Crystal & Space group & Case & Theory & Remark & κ_lat at room temperature with the defect modeled as a pure force-constant perturbation [W/mK] \\
\hline
rhombohedral GaInZnO4 & R3m & Fe_In, modeled as ordered, 1 x 10^20 defects per cm^3 of charge +1 and 4 unpaired spins, ignoring phonon scattering by free carriers, mean over all directions & PBEsol (partly with r²SCAN force constants) + T-matrix and Boltzmann transport & the same calculation in r2SCAN missed its lab check on dopants that give free carriers; the defect's scattering is probably a little low; leaves out scattering by the defect's spin or reorientation; the change in the bonds probably reaches beyond the atoms calculated; the real, disordered material conducts heat much less well & 17.4 \\